At the r²SCAN+rVV10 level, polar orthorhombic (Pca21) Hf0.5Zr0.5O2 with Al on 12.5% of the cation sites and Ta on 12.5% of the cation sites (stress-free, one quasi-random Hf12Zr12Al4Ta4O64 cell) (remark: not checked against measurements) shows a tr(ε_∞)/3 of 4.78.
According to r²SCAN+rVV10, charge-compensated Al/Ga co-doped polar orthorhombic ZrO2 (Pca2_1) with Al on 6.25% and Ga on 6.25% of cation sites and vacancies on 3.12% of O sites (stress-free, one quasi-random Zr28Al2Ga2O62 cell) (remark: not checked against measurements; the polar phase is strongly distorted) has a tr(ε_∞)/3 of 4.82.
According to GGA-PBEsol, monoclinic P21/c Hf0.5Zr0.5O2 with 18.8% cation-site Sm doping and 4.69% of O sites vacant for charge compensation (stress-free, one quasi-random Hf13Zr13Sm6O61 cell) (remark: not checked against measurements) has a tr(ε_∞)/3 of 4.94.
At the HSE06 hybrid DFT level, monoclinic P21/c Hf0.5Zr0.5O2 with 6.25% cation-site Ga doping and 1.56% of O sites vacant for charge compensation (stress-free, one quasi-random Hf15Zr15Ga2O63 cell) (remark: not checked against measurements) shows a tr(ε_∞)/3 of 4.33.
At the r2SCAN meta-GGA level, tetragonal (P42/nmc) HfO2 with Yb on 6.25% of the cation sites and compensating vacancies on 1.56% of the O sites (stress-free, one quasi-random Hf30Yb2O63 cell) (remark: not checked against measurements; the tetragonal cell is distorted, and is tetragonal only on average) shows a tr(ε_∞)/3 of 4.66.
At the r²SCAN+rVV10 level, polar orthorhombic (Pca21) Hf0.5Zr0.5O2 with In on 18.8% of the cation sites and compensating vacancies on 4.69% of the O sites (stress-free, one quasi-random Hf13Zr13In6O61 cell) (remark: not checked against measurements; the polar phase is strongly distorted; a more distorted form of the stress-free polar phase is lower) shows a tr(ε_∞)/3 of 4.78.
At the r2SCAN meta-GGA level, tetragonal Hf0.5Zr0.5O2:Ce (P42/nmc, Ce at 12.5% of cations) (stress-free, one quasi-random Hf14Zr14Ce4O64 cell) (remark: not checked against measurements; the tetragonal cell is distorted, and is tetragonal only on average) shows a tr(ε_∞)/3 of 5.18.
At the r²SCAN+rVV10 level, t-Hf0.5Zr0.5O2 (space group P42/nmc) with 6.25% Sc on cation sites, 1.56% compensating V_O and 1.56% uncompensated V_O, each per O site (stress-free, one quasi-random Hf15Zr15Sc2O62 cell) (remark: not checked against measurements) shows a tr(ε_∞)/3 of 5.06.
According to HSE06 hybrid DFT, t-Hf0.5Zr0.5O2 (space group P42/nmc) co-doped with 12.5% La and 6.25% Ce on cation sites plus 3.12% compensating V_O per O site (stress-free, one quasi-random Hf13Zr13La4Ce2O62 cell) (remark: not checked against measurements; the tetragonal cell is distorted, and is tetragonal only on average) has a tr(ε_∞)/3 of 4.57.
According to r²SCAN+rVV10, titanium-doped HfO2 in the polar Pca2_1 phase, Ti on 25% of cation sites (stress-free, one quasi-random Hf24Ti8O64 cell) (remark: not checked against measurements) has a tr(ε_∞)/3 of 5.29.
At the HSE06 hybrid DFT level, monoclinic (P21/c) ZrO2 with Mg on 9.38% of the cation sites and compensating vacancies on 4.69% of the O sites (stress-free, one quasi-random Zr29Mg3O61 cell) (remark: not checked against measurements) shows a tr(ε_∞)/3 of 4.30.
According to r²SCAN+rVV10, Zr-doped tetragonal HfO2 (P42/nmc, 25% cation substitution) with dopants sequentially filling adjacent cation planes perpendicular to the a axis of the polar phase (stress-free, Hf24Zr8O64 cell) (remark: not checked against measurements) has a tr(ε_∞)/3 of 4.85.
At the r2SCAN meta-GGA level, Si-doped monoclinic HfO2 (P21/c) with 12.5% of the cations substituted and the dopants clustered on neighboring sites (stress-free, Hf28Si4O64 cell) (remark: not checked against measurements; the monoclinic phase is strongly distorted) shows a tr(ε_∞)/3 of 4.43.
According to DFT-LDA, In/Nb co-substituted Pca2₁ ZrO2 (In on 12.5% of cation sites, Nb on 12.5% of cation sites) (stress-free, one quasi-random Zr24In4Nb4O64 cell) (remark: not checked against measurements) has a tr(ε_∞)/3 of 5.66.
At the DFT-LDA level, monoclinic P21/c Hf0.5Zr0.5O2 doped with 18.8% Sn on the cation sites (stress-free, one quasi-random Hf13Zr13Sn6O64 cell) (remark: not checked against measurements) shows a tr(ε_∞)/3 of 5.10.
According to DFT-LDA, tetragonal (P42/nmc) ZrO2 with La on 6.25% of the cation sites and Nb on 6.25% of the cation sites (clamped to the polar phase's (001) plane at 0% biaxial strain, in its own lowest orientation, one quasi-random Zr28La2Nb2O64 cell) (remark: not checked against measurements) has a tr(ε_∞)/3 of 5.59.
At the GGA-PBEsol level, t-ZrO2 (space group P42/nmc) co-doped with 12.5% Y and 6.25% Ce on cation sites plus 3.12% compensating V_O per O site (stress-free, one quasi-random Zr26Y4Ce2O62 cell) (remark: not checked against measurements; the tetragonal cell is distorted, and is tetragonal only on average) shows a tr(ε_∞)/3 of 5.53.
At the GGA-PBEsol level, the tetragonal (P42/nmc) phase of HfO2 doped with Ca on 6.25% of cation sites, with 3.12% of the O sites vacant for charge compensation (stress-free, one quasi-random Hf30Ca2O62 cell) (remark: not checked against measurements; the tetragonal cell is distorted, and is tetragonal only on average) shows a tr(ε_∞)/3 of 5.02.
According to DFT-LDA, Lu/Nb co-substituted Pca2₁ HfO2 (Lu on 3.12% of cation sites, Nb on 3.12% of cation sites) (stress-free, one quasi-random Hf30LuNbO64 cell) (remark: not checked against measurements) has a tr(ε_∞)/3 of 5.21.
According to r²SCAN+rVV10, P42/nmc tetragonal Hf0.5Zr0.5O2 containing 12.5% aluminum and 6.25% tungsten on the metal sites (stress-free, one quasi-random Hf13Zr13Al4W2O64 cell) (remark: not checked against measurements; the tetragonal cell is distorted, and is tetragonal only on average) has a tr(ε_∞)/3 of 4.79.
According to r²SCAN+rVV10, tetragonal (P42/nmc) ZrO2 with Nb on 6.25% of the cation sites and N on 3.12% of the anion sites (stress-free, one quasi-random Zr30Nb2O62N2 cell) (remark: not checked against measurements) has a tr(ε_∞)/3 of 5.27.
According to r2SCAN meta-GGA, monoclinic P21/c Hf0.5Zr0.5O2 with 18.8% cation-site Eu doping and 4.69% of O sites vacant for charge compensation (stress-free, one quasi-random Hf13Zr13Eu6O61 cell) (remark: not checked against measurements) has a tr(ε_∞)/3 of 4.53.
According to GGA-PBEsol, the tetragonal (P42/nmc) phase of Hf0.5Zr0.5O2 doped with Al on 6.25% of cation sites, with 1.56% of the O sites vacant for charge compensation (clamped to the polar phase's (111) plane at +2% biaxial strain, in its own lowest orientation, one quasi-random Hf15Zr15Al2O63 cell) (remark: not checked against measurements; the tetragonal cell is distorted, and is tetragonal only on average) has a tr(ε_∞)/3 of 5.18.
According to r²SCAN+rVV10, the tetragonal (P42/nmc) phase of Hf0.5Zr0.5O2 doped with Ho on 6.25% of cation sites, with 1.56% of the O sites vacant for charge compensation (stress-free, one quasi-random Hf15Zr15Ho2O63 cell) (remark: not checked against measurements) has a tr(ε_∞)/3 of 4.89.